First-principles data

Ba3YRhO6 [R-3c]; r²SCAN; electronic permittivity: 4.74; ionic permittivity: 10.2; refractive index: 2.18; birefringence: 0.147; reflectance below the gap: 0.137; electronic polarisability: 23.4 Å³ per formula unit
Mg6SnO8 [Fm-3m]; r²SCAN; electronic permittivity: 3.08; ionic permittivity: 6.63; refractive index: 1.75; birefringence: 0.000; reflectance below the gap: 0.075; electronic polarisability: 15.2 Å³ per formula unit
Zr3Ni4Bi2Sb2 [I-42m]; r²SCAN; electronic permittivity: 19.2; ionic permittivity: 4.12; refractive index: 4.38; birefringence: 0.111; reflectance below the gap: 0.395; electronic polarisability: 46.7 Å³ per formula unit
RhAsS [P213]; r²SCAN; electronic permittivity: 16.8; ionic permittivity: 3.32; refractive index: 4.10; birefringence: 0.000; reflectance below the gap: 0.370; electronic polarisability: 9.83 Å³ per formula unit
Mg2SeS [P3m1]; HSE; electronic permittivity: 4.00; refractive index: 2.00; birefringence: 0.020; reflectance below the gap: 0.111; electronic polarisability: 11.7 Å³ per formula unit
Sr2Cr3O8 [P-1]; r2SCAN+U and HSE06; electronic permittivity: 4.78; ionic permittivity: 10.3; refractive index: 2.19; birefringence: 0.460; reflectance below the gap: 0.139; electronic polarisability: 21.9 Å³ per formula unit
AgVP2O7 [P21/c]; r2SCAN+U and HSE06; electronic permittivity: 3.15; ionic permittivity: 5.60; refractive index: 1.78; birefringence: 0.025; reflectance below the gap: 0.078; electronic polarisability: 13.2 Å³ per formula unit
Fe2C2N3H3F5 [C2/c]; HSE; electronic permittivity: 8.24; refractive index: 2.87; birefringence: 2.045; reflectance below the gap: 0.233; electronic polarisability: 27.1 Å³ per formula unit